Simulation summary

When the reaction Si-O + H2O → Si-OH + H-O of one molecule with one Si-O bond in a-SiO_x with x = 1.75 (simulation cell: Si$_{40}$O$_{70}$) (attack at the Si of one SiO4 unit, 1.62 Å bond taken as typical, leaving O shared by 2 Si with a bridging angle of 127°) is calculated with PBE0-D3(BJ) on r²SCAN+rVV10 geometries (remark: not checked against measurements; the glass is a bond-switching model), the energy of the pre-reaction complex relative to the gas-phase molecule and the bare glass is -0.35 eV.
We ran r²SCAN on r²SCAN+rVV10 geometries on the reaction Si-C + H2O → Si-OH + H-C of one molecule with one Si-C bond in hydrogenated a-SiCN containing 39 atom % H (Si$_{36}$N$_{22}$C$_{28}$H$_{54}$ supercell) (at a single typical bond 1.85 Å long, where the attacked Si has 1 Si–H, 1 Si–N and 2 Si–C bonds and the leaving C has 1 C–H and 3 C–Si bonds, the reacting one at 106°, 110° and 116° to the others) (remark: not checked against measurements; the glass is a bond-switching model) and found that its energy of the pre-reaction complex relative to the gas-phase molecule and the bare glass is -0.48 eV.
We ran rev-vdW-DF2 on r²SCAN+rVV10 geometries on the reaction Si-O + HF → Si-F + H-O of one molecule with one Si-O bond in OSG (SiCOH) with a Si-CH$_{2}$-Si to Si-O-Si ratio of 1:3 (Si$_{32}$C$_{16}$O$_{48}$H$_{32}$ cell) (site selected for a low-energy activated complex, Si–O distance 1.62 Å, first shell of 3 O and 1 C for the attacked Si and 2 Si for the leaving O, Si–O–Si = 127°) (remark: not checked against measurements; the glass is a bond-switching model) and found that its energy of the pre-reaction complex relative to the gas-phase molecule and the bare glass is -0.54 eV.
When the reaction Si-O + HBr → Si-Br + H-O of one molecule with one Si-O bond in methylated silica glass (SiCOH) with equal numbers of methyl groups and Si atoms (simulation cell Si$_{22}$C$_{22}$O$_{33}$H$_{66}$) (at one 1.64 Å bond picked for a low transition state, with the attacked Si bonded to O at 1.61, O at 1.64, O at 1.64 and C at 1.84 Å, and the leaving O to 2 Si at an angle of 127° to the bond) is calculated with r²SCAN on r²SCAN+rVV10 geometries (remark: not checked against measurements; the glass is a bond-switching model), the energy of the pre-reaction complex relative to the gas-phase molecule and the bare glass is -0.24 eV.